First-principles data

* Li3Mg5PbBi3 [R3m]: r2SCAN meta-GGA shear modulus G 26 GPa, modulus of elasticity 64 GPa
* In6WO12 [R-3]: GGA-PBEsol shear modulus G 65 GPa, modulus of elasticity 171 GPa
* CaAs2P [P-1]: r2SCAN meta-GGA shear modulus G 27 GPa, modulus of elasticity 68 GPa
* Ba11In6O3 [I4/mcm]: r2SCAN meta-GGA shear modulus G 20 GPa, modulus of elasticity 49 GPa
* TiNiZn2 [F-43m]: r2SCAN meta-GGA shear modulus G 54 GPa, modulus of elasticity 144 GPa
* Th2S3 [Pnma]: r2SCAN meta-GGA shear modulus G 48 GPa, modulus of elasticity 124 GPa
* Rb2ZnSnSe4 [I-4]: r2SCAN meta-GGA shear modulus G 9 GPa, modulus of elasticity 24 GPa
* LiRhBi2 [Cmcm]: r2SCAN meta-GGA shear modulus G 12 GPa, modulus of elasticity 34 GPa
* Y2SiSe [I41/amd]: r2SCAN+rVV10 shear modulus G 51 GPa, modulus of elasticity 125 GPa
* Zr3NbC4 [C2/m]: GGA-PBEsol shear modulus G 189 GPa, modulus of elasticity 455 GPa
* Co4GaGe3 [R3]: GGA-PBEsol shear modulus G 83 GPa, modulus of elasticity 217 GPa
* ordered ZnTe0.5S0.5 [I-42d]: r2SCAN+rVV10 shear modulus G 30 GPa, modulus of elasticity 78 GPa